Computed values

Within r2SCAN on r2SCAN+rVV10 geometries, a surface Zr atom (bonded to 6 O, and to Cl of the adsorbate; 1.3 Å below the adsorbate-free surface's top heavy atom; one of 3 alike) beside reacted SiH2Cl2 (split into ClH2Si (on O and Zr) and Cl (on Zr)) on bare m-ZrO2(-111) surface (adsorbed at a surface density of 0.75 × 10¹⁴ per cm²) (remark: other products may be lower) is found to have a ground-state Bader charge of Zr of 2.63 e, a final-state partial charge on Zr from Bader analysis, including the charge of the core hole of 2.66 e and a range of initial-state Zr 3d5/2 core-level shifts among like atoms (max − min) of 0.37 eV.